Simulation summary

When the gas-phase protolysis Pt(MeCp)(CH3)2(NH2) + NH3 → Pt(MeCp)(CH3)(NH2)2 + CH4 is calculated with transition-state theory with Eckart tunneling on ωB97M-V//ωB97X-D3(BJ) (remark: this method missed its lab check on rates), the log10 of the reaction probability per collision (100 °C, high-pressure limit) is -29.9, the log10 of the reaction probability per collision (200 °C, high-pressure limit) is -24.7, the log10 of the reaction probability per collision (300 °C, high-pressure limit) is -21.2 and the log10 of the reaction probability per collision (400 °C, high-pressure limit) is -18.7. We ran transition-state theory with Eckart tunneling on ωB97M-V//ωB97X-D3(BJ) on the gas-phase ligand exchange Ti(CH3)Cl3 + BCl3 → TiCl4 + BCl2CH3 (remark: not checked against measurements) and found that its log10 of the reaction probability per collision (100 °C, high-pressure limit) is -17.1, its log10 of the reaction probability per collision (200 °C, high-pressure limit) is -14.8, its log10 of the reaction probability per collision (300 °C, high-pressure limit) is -13.3 and its log10 of the reaction probability per collision (400 °C, high-pressure limit) is -12.2. We ran transition-state theory with Eckart tunneling on ωB97M-V//ωB97X-D3(BJ) on the gas-phase abstraction pathway from IrH(CO)4 + Cl to Ir(CO)4 + HCl (remark: not checked against measurements; in ωB97M-V at 300 °C it's limited by collisions, so only an upper bound; overstated, as the saddle lies below the reactants; strong spin-orbit coupling is left out) and found that its log10 of the reaction probability per collision (100 °C, high-pressure limit) is 0.0, its log10 of the reaction probability per collision (200 °C, high-pressure limit) is 0.0, its log10 of the reaction probability per collision (300 °C, high-pressure limit) is 0.0 and its log10 of the reaction probability per collision (400 °C, high-pressure limit) is 0.0. We ran transition-state theory with Eckart tunneling on ωB97M-V//ωB97X-D3(BJ) on the protonolysis reaction PtClI(CO)2(g) + HI(g) → PtI2(CO)2(g) + HCl(g) (remark: this method missed its lab check on rates) and found that its log10 of the reaction probability per collision (100 °C, high-pressure limit) is -10.8, its log10 of the reaction probability per collision (200 °C, high-pressure limit) is -9.4, its log10 of the reaction probability per collision (300 °C, high-pressure limit) is -8.5 and its log10 of the reaction probability per collision (400 °C, high-pressure limit) is -7.9. We ran transition-state theory with Eckart tunneling on ωB97M-V//ωB97X-D3(BJ) on the gas-phase protolysis Ta(CH3O)2Cl3 + CH3OH → Ta(CH3O)3Cl2 + HCl (remark: this method missed its lab check on rates; overstated, as the saddle lies below the reactants) and found that its log10 of the reaction probability per collision (100 °C, high-pressure limit) is -3.8, its log10 of the reaction probability per collision (200 °C, high-pressure limit) is -4.1, its log10 of the reaction probability per collision (300 °C, high-pressure limit) is -4.2 and its log10 of the reaction probability per collision (400 °C, high-pressure limit) is -4.3. We ran transition-state theory with Eckart tunneling on ωB97M-V//ωB97X-D3(BJ) on the protonolysis reaction VOCl3(g) + CH3OH(g) → VO(CH3O)Cl2(g) + HCl(g) (remark: this method missed its lab check on rates) and found that its log10 of the reaction probability per collision (100 °C, high-pressure limit) is -10.1, its log10 of the reaction probability per collision (200 °C, high-pressure limit) is -9.1, its log10 of the reaction probability per collision (300 °C, high-pressure limit) is -8.3 and its log10 of the reaction probability per collision (400 °C, high-pressure limit) is -7.8. We ran transition-state theory with Eckart tunneling on ωB97M-V//ωB97X-D3(BJ) on the gas-phase reaction Hf(CH3O)(MeCp)2(CH3) + cyclo[OSiH2OSiH2] → Hf(OSiH2OSiH2(cyclo[C(CH3)CHCHCHCH]))(CH3O)(MeCp)(CH3) (second reactant: a molecular model of a siloxane ring of two Si; surface modeled: silica) (remark: not checked against measurements) and found that its log10 of the reaction probability per collision (100 °C, high-pressure limit) is -15.3, its log10 of the reaction probability per collision (200 °C, high-pressure limit) is -13.3, its log10 of the reaction probability per collision (300 °C, high-pressure limit) is -12.0 and its log10 of the reaction probability per collision (400 °C, high-pressure limit) is -11.1. When the protonolysis reaction WCl4F2(g) + HF(g) → WCl3F3(g) + HCl(g) is calculated with transition-state theory with Eckart tunneling on ωB97M-V//ωB97X-D3(BJ) (remark: this method missed its lab check on rates), the log10 of the reaction probability per collision (100 °C, high-pressure limit) is -12.6, the log10 of the reaction probability per collision (200 °C, high-pressure limit) is -10.8, the log10 of the reaction probability per collision (300 °C, high-pressure limit) is -9.6 and the log10 of the reaction probability per collision (400 °C, high-pressure limit) is -8.7. We ran transition-state theory with Eckart tunneling on ωB97M-V//ωB97X-D3(BJ) on the protonolysis reaction MoBr4(g) + N2H4(g) → Mo(NH2NH)Br3(g) + HBr(g) (remark: this method missed its lab check on rates; overstated, as the saddle lies below the reactants) and found that its log10 of the reaction probability per collision (100 °C, high-pressure limit) is -2.4, its log10 of the reaction probability per collision (200 °C, high-pressure limit) is -2.9, its log10 of the reaction probability per collision (300 °C, high-pressure limit) is -3.2 and its log10 of the reaction probability per collision (400 °C, high-pressure limit) is -3.3. When gas-phase ligand exchange between PtF6 and In(CH3)3 to form Pt(CH3)F5 and In(CH3)2F is calculated with transition-state theory with Eckart tunneling on ωB97M-V//ωB97X-D3(BJ) (remark: not checked against measurements; in ωB97M-V at 300 °C it's limited by collisions, so only an upper bound; one step's saddle wasn't found in DFT; overstated, as the saddle lies below the reactants; the pair may be trapped as a complex; strong spin-orbit coupling is left out), the log10 of the reaction probability per collision (100 °C, high-pressure limit) is 0.0, the log10 of the reaction probability per collision (200 °C, high-pressure limit) is 0.0, the log10 of the reaction probability per collision (300 °C, high-pressure limit) is 0.0 and the log10 of the reaction probability per collision (400 °C, high-pressure limit) is 0.0. We ran transition-state theory with Eckart tunneling on ωB97M-V//ωB97X-D3(BJ) (ωB97X-V for some structures) on the insertion W(CH3)6(g) + SiF2(g) → W(SiF2CH3)(CH3)5(g) (remark: this method missed its lab check on rates; overstated, as the saddle lies below the reactants; may be far slower at low pressure) and found that its log10 of the reaction probability per collision (100 °C, high-pressure limit) is -6.0, its log10 of the reaction probability per collision (200 °C, high-pressure limit) is -5.9, its log10 of the reaction probability per collision (300 °C, high-pressure limit) is -5.9 and its log10 of the reaction probability per collision (400 °C, high-pressure limit) is -5.8. When the gas-phase protolysis Sc(Me-amd)Cp2 + HCl → Sc(Me-amd)CpCl + CpH (Me-amd: N,N'-dimethylacetamidinate) is calculated with transition-state theory with Eckart tunneling on ωB97M-V//ωB97X-D3(BJ) (remark: this method missed its lab check on rates; a lower saddle may exist), the log10 of the reaction probability per collision (100 °C, high-pressure limit) is -10.5, the log10 of the reaction probability per collision (200 °C, high-pressure limit) is -9.3, the log10 of the reaction probability per collision (300 °C, high-pressure limit) is -8.5 and the log10 of the reaction probability per collision (400 °C, high-pressure limit) is -7.9. We ran transition-state theory with Eckart tunneling on ωB97M-V//ωB97X-D3(BJ) on the gas-phase protolysis ReF6 + CH3CH(CH3)OH → Re(CH3CH(CH3)O)F5 + HF (remark: this method missed its lab check on rates; strong spin-orbit coupling is left out) and found that its log10 of the reaction probability per collision (100 °C, high-pressure limit) is -10.4, its log10 of the reaction probability per collision (200 °C, high-pressure limit) is -9.6, its log10 of the reaction probability per collision (300 °C, high-pressure limit) is -9.0 and its log10 of the reaction probability per collision (400 °C, high-pressure limit) is -8.6. When the gas-phase insertion SiH2I2 + SiHCl → SiH2ClSiHI2 is calculated with transition-state theory with Eckart tunneling on ωB97M-V//ωB97X-D3(BJ) (remark: this method missed its lab check on rates; may be far slower at low pressure), the log10 of the reaction probability per collision (100 °C, high-pressure limit) is -5.7, the log10 of the reaction probability per collision (200 °C, high-pressure limit) is -5.6, the log10 of the reaction probability per collision (300 °C, high-pressure limit) is -5.5 and the log10 of the reaction probability per collision (400 °C, high-pressure limit) is -5.4. We ran transition-state theory with Eckart tunneling on ωB97M-V//ωB97X-D3(BJ) on the gas-phase ligand exchange Ru(acac)2(CO)2 + SiH(CH3)3 → RuH(acac)(CO)2 + Si(CH3)3(OC(CH3)(CHC(CH3)(O))) (acac: acetylacetonate) (remark: not checked against measurements; part of the path wasn't followed, so the barrier may be higher) and found that its log10 of the reaction probability per collision (100 °C, high-pressure limit) is -16.7, its log10 of the reaction probability per collision (200 °C, high-pressure limit) is -14.5, its log10 of the reaction probability per collision (300 °C, high-pressure limit) is -13.0 and its log10 of the reaction probability per collision (400 °C, high-pressure limit) is -12.0. We ran transition-state theory with Eckart tunneling on ωB97M-V//ωB97X-D3(BJ) on the gas-phase oxidative addition of HF to Ru(CO)4 to form RuHF(CO)4 (remark: this method missed its lab check on rates; may be far slower at low pressure) and found that its log10 of the reaction probability per collision (100 °C, high-pressure limit) is -11.6, its log10 of the reaction probability per collision (200 °C, high-pressure limit) is -10.1, its log10 of the reaction probability per collision (300 °C, high-pressure limit) is -9.0 and its log10 of the reaction probability per collision (400 °C, high-pressure limit) is -8.2. When the gas-phase reaction CH3CH2OH + SiCl(OSiH3)3 → HCl + Si(OSiH3)3(OCH2CH3) (second reactant: a molecular model of a chloride; surface modeled: silica) is calculated with transition-state theory with Eckart tunneling on ωB97M-V//ωB97X-D3(BJ) (remark: not checked against measurements), the log10 of the reaction probability per collision (100 °C, high-pressure limit) is -13.8, the log10 of the reaction probability per collision (200 °C, high-pressure limit) is -12.4, the log10 of the reaction probability per collision (300 °C, high-pressure limit) is -11.4 and the log10 of the reaction probability per collision (400 °C, high-pressure limit) is -10.7. We ran transition-state theory with Eckart tunneling on ωB97M-V//ωB97X-D3(BJ) on the gas-phase ligand exchange Ti(N(CH3)2)2Cl2 + Al(CH3)3 → Ti(N(CH3)2)(CH3)Cl2 + Al(N(CH3)2)(CH3)2 (remark: not checked against measurements; overstated, as the saddle lies below the reactants) and found that its log10 of the reaction probability per collision (100 °C, high-pressure limit) is -7.1, its log10 of the reaction probability per collision (200 °C, high-pressure limit) is -6.9, its log10 of the reaction probability per collision (300 °C, high-pressure limit) is -6.8 and its log10 of the reaction probability per collision (400 °C, high-pressure limit) is -6.7. When the protonolysis reaction Nb(CH3)3Cl2(g) + HI(g) → Nb(CH3)2Cl2I(g) + CH4(g) is calculated with transition-state theory with Eckart tunneling on ωB97M-V//ωB97X-D3(BJ) (remark: this method missed its lab check on rates), the log10 of the reaction probability per collision (100 °C, high-pressure limit) is -10.6, the log10 of the reaction probability per collision (200 °C, high-pressure limit) is -9.2, the log10 of the reaction probability per collision (300 °C, high-pressure limit) is -8.3 and the log10 of the reaction probability per collision (400 °C, high-pressure limit) is -7.7. When the protonolysis reaction MoOCl3I(g) + HI(g) → MoOCl2I2(g) + HCl(g) is calculated with transition-state theory with Eckart tunneling on ωB97M-V//ωB97X-D3(BJ) (remark: this method missed its lab check on rates), the log10 of the reaction probability per collision (100 °C, high-pressure limit) is -12.3, the log10 of the reaction probability per collision (200 °C, high-pressure limit) is -10.7, the log10 of the reaction probability per collision (300 °C, high-pressure limit) is -9.6 and the log10 of the reaction probability per collision (400 °C, high-pressure limit) is -8.8. When the gas-phase reaction of IrCl3 with (CH3)3CNH2 to form Ir((CH3)3CNH)Cl2 by proton transfer and HCl elimination is calculated with transition-state theory with Eckart tunneling on ωB97M-V//ωB97X-D3(BJ) (remark: this method missed its lab check on rates; needs a change of spin, so may be far slower; overstated, as the saddle lies below the reactants; the pair may be trapped as a complex; strong spin-orbit coupling is left out), the log10 of the reaction probability per collision (100 °C, triplet path, high-pressure limit) is -3.7, the log10 of the reaction probability per collision (200 °C, triplet path, high-pressure limit) is -4.2, the log10 of the reaction probability per collision (300 °C, triplet path, high-pressure limit) is -4.4 and the log10 of the reaction probability per collision (400 °C, triplet path, high-pressure limit) is -4.6. We ran transition-state theory with Eckart tunneling on ωB97M-V//ωB97X-D3(BJ) on the homogeneous gas reaction of Pt(CH2CHCH2)2 with N2O yielding PtO(CH2CHCH2)2 and N2 by transfer of an oxygen atom (remark: this method missed its lab check on rates; a far lower saddle may exist) and found that its log10 of the reaction probability per collision (100 °C, high-pressure limit) is -30.5, its log10 of the reaction probability per collision (200 °C, high-pressure limit) is -24.6, its log10 of the reaction probability per collision (300 °C, high-pressure limit) is -20.8 and its log10 of the reaction probability per collision (400 °C, high-pressure limit) is -18.1.